First-principles data

| crystal | space group | method | result |
|---|---|---|---|
| Sm2Ru3Ge5 | Ibam | r²SCAN | imaginary part of the interband dielectric function at 0.5 eV 35; imaginary part of the interband dielectric function at 0.75 eV 34; imaginary part of the interband dielectric function at 1 eV 27; imaginary part of the interband dielectric function at 1.25 eV 22; imaginary part of the interband dielectric function at 1.5 eV 18; imaginary part of the interband dielectric function at 2 eV 16 |
| Rb4CePa3S12 | Im-3m | r²SCAN+rVV10 | imaginary part of the interband dielectric function at 0.5 eV 0.17; imaginary part of the interband dielectric function at 0.75 eV 0.06; imaginary part of the interband dielectric function at 1 eV 0.20; imaginary part of the interband dielectric function at 1.25 eV 1.5; imaginary part of the interband dielectric function at 1.5 eV 2.4; imaginary part of the interband dielectric function at 2 eV 3.2 |
| LaW2B6 | Immm | r²SCAN | imaginary part of the interband dielectric function at 3 eV 12; imaginary part of the interband dielectric function at 5 eV 12 |
| Hf3Ru4Ga | Pmmm | r²SCAN | imaginary part of the interband dielectric function at 0.5 eV 28; imaginary part of the interband dielectric function at 0.75 eV 17; imaginary part of the interband dielectric function at 1 eV 11; imaginary part of the interband dielectric function at 1.25 eV 15; imaginary part of the interband dielectric function at 1.5 eV 20; imaginary part of the interband dielectric function at 2 eV 18 |
| BaCa2Zn6 | P6/mmm | r²SCAN | imaginary part of the interband dielectric function at 3 eV 3.4; imaginary part of the interband dielectric function at 5 eV 3.6 |
| BaCaZn17 | R3m | r²SCAN | imaginary part of the interband dielectric function at 3 eV 13; imaginary part of the interband dielectric function at 5 eV 3.7 |
| CaYAg2Ga4 | Amm2 | r²SCAN | imaginary part of the interband dielectric function at 0.5 eV 54; imaginary part of the interband dielectric function at 0.75 eV 54; imaginary part of the interband dielectric function at 1 eV 33; imaginary part of the interband dielectric function at 1.25 eV 31; imaginary part of the interband dielectric function at 1.5 eV 29; imaginary part of the interband dielectric function at 2 eV 20 |
| Ca2Pd5Zn12 | R-3m | r²SCAN | imaginary part of the interband dielectric function at 0.5 eV 123; imaginary part of the interband dielectric function at 0.75 eV 76; imaginary part of the interband dielectric function at 1 eV 49; imaginary part of the interband dielectric function at 1.25 eV 32; imaginary part of the interband dielectric function at 1.5 eV 23; imaginary part of the interband dielectric function at 2 eV 13 |
| La7Co2In3 | Cmmm | r²SCAN | imaginary part of the interband dielectric function at 3 eV 13; imaginary part of the interband dielectric function at 5 eV 6.6 |
| YScW4 | F-43m | r²SCAN | imaginary part of the interband dielectric function at 3 eV 14; imaginary part of the interband dielectric function at 5 eV 9.0 |
| BaPtAuZn2 | I4mm | r²SCAN | imaginary part of the interband dielectric function at 0.5 eV 21; imaginary part of the interband dielectric function at 0.75 eV 21; imaginary part of the interband dielectric function at 1 eV 26; imaginary part of the interband dielectric function at 1.25 eV 26; imaginary part of the interband dielectric function at 1.5 eV 21; imaginary part of the interband dielectric function at 2 eV 13 |
| Mg2Ag7 | Cmcm | r²SCAN | imaginary part of the interband dielectric function at 3 eV 2.0; imaginary part of the interband dielectric function at 5 eV 3.2 |
| La3Mg3Pd2In | P-62m | r²SCAN | imaginary part of the interband dielectric function at 0.5 eV 75; imaginary part of the interband dielectric function at 0.75 eV 51; imaginary part of the interband dielectric function at 1 eV 43; imaginary part of the interband dielectric function at 1.25 eV 34; imaginary part of the interband dielectric function at 1.5 eV 26; imaginary part of the interband dielectric function at 2 eV 20 |
| Ni3Pt2Ga8 | Cmmm | r²SCAN | imaginary part of the interband dielectric function at 3 eV 12; imaginary part of the interband dielectric function at 5 eV 7.4 |
| La4YIn5 | P4/mmm | r²SCAN | imaginary part of the interband dielectric function at 3 eV 9.2; imaginary part of the interband dielectric function at 5 eV 5.3 |
| HfAu4 | I4/m | r²SCAN | imaginary part of the interband dielectric function at 0.5 eV 25; imaginary part of the interband dielectric function at 0.75 eV 22; imaginary part of the interband dielectric function at 1 eV 21; imaginary part of the interband dielectric function at 1.25 eV 28; imaginary part of the interband dielectric function at 1.5 eV 38; imaginary part of the interband dielectric function at 2 eV 26 |